Calculated properties

Calculations on the reaction Ir(cyclo[CH2CH2CHCHCH2CHCHCH])(EtCp)* → Ir(EtCp)* + cyclo[CH2CH2CHCHCH2CHCHCH]* on Al/Ir-terminated IrAl(110) with rev-vdW-DF2 (remark: this method missed its lab check) yield an Ea from the adsorbed reactant of 0.83 eV.
With r²SCAN+rVV10, we obtain for clean c-TaN(100) substrate, distorted, after N2O adsorption (molecularly adsorbed at 0.65 per nm²) (remark: this method missed its lab check; the thin slab distorts; the surface is metastable, as it has a lower form; at best metastable, as a reacted form is lower in r2SCAN+rVV10) an Ead (negative values indicate attraction to the surface) of -1.99 eV.
With LDA on r²SCAN geometries, we obtain for shear displacement of 1/2[1-10] across the (110) slip plane in C1 Ti1 (Fm-3m, no. 225) (εzz = +3% (z ∥ plane normal), enthalpy at the corresponding fixed σzz) (remark: not checked against measurements) a γus (normal relaxation only) of 2136 mJ/m².
With HSE06 on r²SCAN geometries, we obtain for a Ga atom (bonded to 4 O; 3.68 Å from the defect) at interstitial H (charge -1; as H on metal; nearest metals Zn at 1.6 Å, Zn at 1.8 Å, Zn at 3.3 Å, Ga at 3.4 Å and Ga at 3.7 Å) in a-InGaZnO4 (low density, 5.24 g/cc) (remark: such values missed their lab check; a learned potential made the glass; usually not the lowest form at this charge) a C_Q(⁷¹Ga) of -11.0 MHz.
Calculations on methoxo(methyl)bis(methylcyclopentadienyl)hafnium adsorbed on a full inhibitor layer of bis(dimethylamino)dimethylsilane (bound by SiMe2(NMe2)2 + H* → SiC4H12N* + C2H7N; 1.7 per nm²), less one molecule per cell, on OH-terminated amorphous HfO2 (6.7 OH nm⁻²) (1.19 nm² supercell) with HSE06-D3(BJ)//r²SCAN+rVV10 (remark: not checked against measurements; one patch of a glass that a learned potential made) yield a molecular adsorption energy (negative if bound) of -1.67 eV.
Calculations on a pair of neutral P and Cs atoms in vacuum (lowest electronic state found, relative to the separated-atom limit) with scalar-relativistic Hartree-Fock (remark: not checked against measurements) yield an interaction potential at an internuclear distance of 0.6 Å of 900.7 eV, an interaction potential at an internuclear distance of 0.7 Å of 548.4 eV, an interaction potential at an internuclear distance of 0.8 Å of 350.3 eV, an interaction potential at an internuclear distance of 0.9 Å of 236.8 eV, an interaction potential at an internuclear distance of 1 Å of 166.6 eV and an interaction potential at an internuclear distance of 1.1 Å of 117.0 eV.
With ωB97X-D3(BJ), we obtain for gaseous B(vinyl)Cl2⁻ (doublet, anion of: dichloro(vinyl)borane) a lowest Hirshfeld spin population (Nα − Nβ) on one Cl atom of 0.06 and a maximum Hirshfeld spin population on a single Cl atom of 0.07.
Calculations on tetragonal (P42/nmc) HfO2 doped with 12.5 at.% Ti (cation basis) (εxx = εyy = 0% referred to the polar phase's (111) plane, this phase's own lowest-energy orientation, one SQS realization, Hf28Ti4O64) with r2SCAN (remark: not checked against measurements; the tetragonal cell is distorted, and is tetragonal only on average) yield a shortest axis of the pseudocubic unit cell of 5.039 Å, an intermediate pseudo-cubic cell parameter of 5.072 Å and a long-axis lattice parameter of the pseudocubic cell of 5.237 Å.